ordered Mo0.5W0.5PBr, freestanding sheet by DFT-r2SCAN (remark: doubtful) => ionization energy 3.4 eV
ferroelectric lithium tantalate by DFT-PBE (remark: doubtful: it includes the strain energy of another functional's geometry) => formation energy -2.8 eV per atom; vs observed: formation enthalpy = -1419.2 kJ/mol (hexagonal, 298 K)
CoNiCu in P3m1, (11-20)-oriented surface, 6.2 Å slab by RPBE (remark: doubtful: it includes the strain energy of another functional's geometry) => surface energy 2.1 J/m²
YNaOS in P3m1, (11-20) surface, 6.4 Å film by DFT (LDA) => ionization energy 4.9 eV
cubic lithium sulfide, point defect Zn_Li, 1 out of 32 by DFT-r2SCAN => net spin moment of the cell 1 μB, largest spin moment on one atom 0.246 μB
Mo3IrO8 in P2/m by MACE-MPA-0 (machine-learned potential) => shear modulus (Hill average) 68.05 GPa, Young's modulus (Hill average) 184.2 GPa, highest zone-centre vibration of the computed cell 558.5 cm⁻¹, Poisson's ratio (Hill average) 0.354, longitudinal speed of sound in a polycrystal 6.522 km/s, transverse speed of sound in a polycrystal 3.103 km/s
CuAl2-type Zr2Ni, (101)-oriented surface, 6.1 Å slab by PW91 => work function 3.0 eV
rhombohedral arsenic, freestanding sheet, N = 2 layers by PBEsol+D3(BJ) => cleavage energy 1.2 J/m²
ZrCuSi2 in P4/nmm, (100) surface, 3.7 Å film by DFT-PBE (remark: doubtful: it includes the strain energy of another functional's geometry) => surface energy 1.7 J/m²
rock salt indium phosphide in Fm-3m, point defect C_P, 1 out of 16 by DFT-PBEsol => density of states within about 0.4 eV of the Fermi level 0.422 states/eV per atom
ordered Si1.5Ge1.5N4 in C2 by DFT-r2SCAN => volume 10 Å³ per atom
Cr3Si-type Mo3Al by EAM (force field) => shear modulus (Hill average) 100.5 GPa, Young's modulus (Hill average) 260.2 GPa, elastic constant C11 380.7 GPa, elastic constant C12 126.6 GPa, elastic constant C44 85.83 GPa, Poisson's ratio (Hill average) 0.295
YSc3InN5 in I4mm, (110)-oriented surface, 4.6 Å slab by DFT (LDA) => ionization energy 3.6 eV
TaIrSi in Pnma, (010)-oriented surface, 3.8 Å slab by DFT-PBE => work function 4.7 eV
fluorite-type cobalt disilicide, (111)-oriented surface, 18.4 Å slab by DFT-r2SCAN => work function 5.2 eV; vs observed: CoSi2 (Fm-3m): work function = 4.62 eV (polycrystal)
CaF2 (calcium fluoride) in Fm-3m, (111)-oriented surface, 15.9 Å slab by WC => ionization energy 8.1 eV; vs observed: CaF2 (Fm-3m): ionisation energy = 11.96 eV (printed as work function, Fermi energy plus half the gap)
TaPtS3Se in P3m1, point defect N_S (site 2 of 3), 1 out of 12 by rev-vdW-DF2 (remark: doubtful: it includes the strain energy of another functional's geometry) => substitution energy 3.1 eV
ordered Sn0.5Ge0.5O2 in P-42_1m, point defect In_Sn, 1 out of 4 by DFT-PBE (remark: doubtful: it includes the strain energy of another functional's geometry) => substitution energy 2.1 eV
InScZnO4 in R3m, (11-20) surface, 6.8 Å film by MACE-MPA-0 (machine-learned potential) => surface energy 1.0 J/m²
VOCl (vanadium(III) oxychloride) in Pmmn, freestanding sheet, thickness 1 layer by PBE+U => electron affinity 4.7 eV
WGeSi in C2/m by revPBE => density of states within about 0.4 eV of the Fermi level 0.186 states/eV per atom
1T-chromium ditelluride, freestanding sheet, N = 4 layers by DFT (LDA) => magnetic moment 0.8 μB per atom
sinoite (disilicon dinitride oxide), (110)-oriented surface, 9.4 Å slab by DFT (LDA) => computed band gap 3.9 eV
rock salt germanium carbide in Fm-3m by DFT-r2SCAN => formation energy 1.2 eV per atom